Calculated properties

## CO(ads) on Mo(110)
optB88-vdW//rev-vdW-DF2 results
remark: the same calculation in rev-vdW-DF2 missed its lab check on binding energies
harmonic free energy of adsorption at 10 Pa (200 °C): -0.77 eV
harmonic free energy of adsorption at 10 Pa (300 °C): -0.53 eV
harmonic free energy of adsorption at 10 Pa (400 °C): -0.30 eV

## CH3NH2 adsorbed on Si-terminated C49-TiSi2(021) (axes a < c < b)
RPBE//rev-vdW-DF2 results
remark: the same calculation in rev-vdW-DF2 missed its lab check on binding energies
harmonic free energy of adsorption at 10 Pa (200 °C): 0.72 eV
harmonic free energy of adsorption at 10 Pa (300 °C): 0.95 eV
harmonic free energy of adsorption at 10 Pa (400 °C): 1.19 eV

## CH3NCH2 surface species on a NbSi2(10-12) slab with silicon termination
r2SCAN+rVV10//rev-vdW-DF2 results
remark: the same calculation in rev-vdW-DF2 missed its lab check on binding energies
harmonic free energy of adsorption at 10 Pa (200 °C): -0.56 eV
harmonic free energy of adsorption at 10 Pa (300 °C): -0.28 eV
harmonic free energy of adsorption at 10 Pa (400 °C): 0.00 eV

## SiI3CH3* on Si-terminated t-WSi2(112)
rev-vdW-DF2 results
remark: this method missed its lab check on binding energies
harmonic free energy of adsorption at 10 Pa (200 °C): 0.57 eV
harmonic free energy of adsorption at 10 Pa (300 °C): 0.84 eV
harmonic free energy of adsorption at 10 Pa (400 °C): 1.10 eV

## AlH2Cl adsorbed on Cu(111)
RPBE//rev-vdW-DF2 results
remark: the same calculation in rev-vdW-DF2 missed its lab check on binding energies
harmonic free energy of adsorption at 10 Pa (200 °C): 0.24 eV
harmonic free energy of adsorption at 10 Pa (300 °C): 0.49 eV
harmonic free energy of adsorption at 10 Pa (400 °C): 0.74 eV

## Al(CH3)Br2 surface species on an Al3Ti(110) slab with aluminum termination
optB88-vdW//rev-vdW-DF2 results
remark: the same calculation in rev-vdW-DF2 missed its lab check on binding energies
harmonic free energy of adsorption at 10 Pa (200 °C): -0.53 eV
harmonic free energy of adsorption at 10 Pa (300 °C): -0.27 eV
harmonic free energy of adsorption at 10 Pa (400 °C): -0.01 eV

## AlH2F adsorbed on CoAl(110) exposing both Al and Co atoms
r2SCAN+rVV10//rev-vdW-DF2 results
remark: the same calculation in rev-vdW-DF2 missed its lab check on binding energies; the slab's lower magnetic state isn't used
harmonic free energy of adsorption at 10 Pa (200 °C): -2.82 eV
harmonic free energy of adsorption at 10 Pa (300 °C): -2.58 eV
harmonic free energy of adsorption at 10 Pa (400 °C): -2.35 eV

## adsorbed SiCl2I2 on the Mo–Si-terminated t-MoSi2(110) surface (t = tetragonal)
rev-vdW-DF2 results
remark: this method missed its lab check on binding energies
harmonic free energy of adsorption at 10 Pa (200 °C): -1.43 eV
harmonic free energy of adsorption at 10 Pa (300 °C): -1.16 eV
harmonic free energy of adsorption at 10 Pa (400 °C): -0.90 eV

## CpH adsorbed on Ir(211)
optB88-vdW//rev-vdW-DF2 results
remark: the same calculation in rev-vdW-DF2 missed its lab check on binding energies
harmonic free energy of adsorption at 10 Pa (200 °C): -1.79 eV
harmonic free energy of adsorption at 10 Pa (300 °C): -1.51 eV
harmonic free energy of adsorption at 10 Pa (400 °C): -1.23 eV

## SiH3CH3 adsorbed on Ru/Si-terminated CsCl-type RuSi(110)
optB88-vdW//rev-vdW-DF2 results
remark: the same calculation in rev-vdW-DF2 missed its lab check on binding energies
harmonic free energy of adsorption at 10 Pa (200 °C): -0.27 eV
harmonic free energy of adsorption at 10 Pa (300 °C): -0.03 eV
harmonic free energy of adsorption at 10 Pa (400 °C): 0.22 eV

## Al(C2H5)3 adsorbed on Al3Sc(111) exposing both Al and Sc atoms
optB88-vdW//rev-vdW-DF2 results
remark: the same calculation in rev-vdW-DF2 missed its lab check on binding energies
harmonic free energy of adsorption at 10 Pa (200 °C): -0.10 eV
harmonic free energy of adsorption at 10 Pa (300 °C): 0.19 eV
harmonic free energy of adsorption at 10 Pa (400 °C): 0.47 eV

## SiH3I* on the Ni-terminated δ-Ni2Si(100) surface (axes b < a < c)
optB88-vdW//rev-vdW-DF2 results
remark: the same calculation in rev-vdW-DF2 missed its lab check on binding energies
harmonic free energy of adsorption at 10 Pa (200 °C): -0.88 eV
harmonic free energy of adsorption at 10 Pa (300 °C): -0.62 eV
harmonic free energy of adsorption at 10 Pa (400 °C): -0.36 eV

## Al(N(CH3)2)2Br adsorbed on Al-terminated γ-TiAl(110)
r2SCAN+rVV10//rev-vdW-DF2 results
remark: the same calculation in rev-vdW-DF2 missed its lab check on binding energies; the slab's lower magnetic state isn't used
harmonic free energy of adsorption at 10 Pa (200 °C): -1.47 eV
harmonic free energy of adsorption at 10 Pa (300 °C): -1.15 eV
harmonic free energy of adsorption at 10 Pa (400 °C): -0.83 eV

## cyclo[CH2CH2CH2CH2CH2]* on N/Ti-terminated TiN(100)
optB88-vdW//rev-vdW-DF2 results
remark: the same calculation in rev-vdW-DF2 missed its lab check on binding energies
harmonic free energy of adsorption at 10 Pa (200 °C): 0.58 eV
harmonic free energy of adsorption at 10 Pa (300 °C): 0.81 eV
harmonic free energy of adsorption at 10 Pa (400 °C): 1.04 eV

## N2H4(ads) on Ru(0001)
RPBE//rev-vdW-DF2 results
remark: the same calculation in rev-vdW-DF2 missed its lab check on binding energies
harmonic free energy of adsorption at 10 Pa (200 °C): 0.50 eV
harmonic free energy of adsorption at 10 Pa (300 °C): 0.76 eV
harmonic free energy of adsorption at 10 Pa (400 °C): 1.01 eV

## CH3I adsorbed on NiAl(110) exposing both Al and Ni atoms
r2SCAN+rVV10//rev-vdW-DF2 results
remark: the same calculation in rev-vdW-DF2 missed its lab check on binding energies
harmonic free energy of adsorption at 10 Pa (200 °C): 0.51 eV
harmonic free energy of adsorption at 10 Pa (300 °C): 0.72 eV
harmonic free energy of adsorption at 10 Pa (400 °C): 0.93 eV

## HCN adsorbed on RhAl(110) exposing both Al and Rh atoms
rev-vdW-DF2 results
remark: this method missed its lab check on binding energies
harmonic free energy of adsorption at 10 Pa (200 °C): -0.11 eV
harmonic free energy of adsorption at 10 Pa (300 °C): 0.14 eV
harmonic free energy of adsorption at 10 Pa (400 °C): 0.39 eV

## NiCp(NO) adsorbed on Ni/Si-terminated NiSi(111)
optB88-vdW//rev-vdW-DF2 results
remark: the same calculation in rev-vdW-DF2 missed its lab check on binding energies
harmonic free energy of adsorption at 10 Pa (200 °C): -1.52 eV
harmonic free energy of adsorption at 10 Pa (300 °C): -1.25 eV
harmonic free energy of adsorption at 10 Pa (400 °C): -0.98 eV

## MoOI adsorbed on Si-terminated Mo3Si(110)
optB88-vdW//rev-vdW-DF2 results
remark: the same calculation in rev-vdW-DF2 missed its lab check on binding energies
harmonic free energy of adsorption at 10 Pa (200 °C): -3.88 eV
harmonic free energy of adsorption at 10 Pa (300 °C): -3.58 eV
harmonic free energy of adsorption at 10 Pa (400 °C): -3.29 eV

## CH3C(CH3)NH adsorbed on Rh(111)
optB88-vdW//rev-vdW-DF2 results
remark: the same calculation in rev-vdW-DF2 missed its lab check on binding energies
harmonic free energy of adsorption at 10 Pa (200 °C): -0.19 eV
harmonic free energy of adsorption at 10 Pa (300 °C): 0.10 eV
harmonic free energy of adsorption at 10 Pa (400 °C): 0.39 eV

## TaCl3 adsorbate on an ε-TaN(10-11) slab with N termination
RPBE//rev-vdW-DF2 results
remark: the same calculation in rev-vdW-DF2 missed its lab check on binding energies; may be bound too weakly, as this method favours another spin
harmonic free energy of adsorption at 10 Pa (200 °C): -2.79 eV
harmonic free energy of adsorption at 10 Pa (300 °C): -2.52 eV
harmonic free energy of adsorption at 10 Pa (400 °C): -2.25 eV

## NH3 adsorbed on Pt(111)
optB88-vdW//rev-vdW-DF2 results
remark: the same calculation in rev-vdW-DF2 missed its lab check on binding energies
harmonic free energy of adsorption at 10 Pa (200 °C): -0.02 eV
harmonic free energy of adsorption at 10 Pa (300 °C): 0.20 eV
harmonic free energy of adsorption at 10 Pa (400 °C): 0.41 eV

## CH3C(CH2)OH adsorbed on Si-terminated CoSi2(111)
optB88-vdW//rev-vdW-DF2 results
remark: the same calculation in rev-vdW-DF2 missed its lab check on binding energies
harmonic free energy of adsorption at 10 Pa (200 °C): 0.42 eV
harmonic free energy of adsorption at 10 Pa (300 °C): 0.66 eV
harmonic free energy of adsorption at 10 Pa (400 °C): 0.91 eV

## AlF adsorbed on Al/Ir-terminated IrAl(110)
RPBE//rev-vdW-DF2 results
remark: the same calculation in rev-vdW-DF2 missed its lab check on binding energies
harmonic free energy of adsorption at 10 Pa (200 °C): -1.71 eV
harmonic free energy of adsorption at 10 Pa (300 °C): -1.48 eV
harmonic free energy of adsorption at 10 Pa (400 °C): -1.24 eV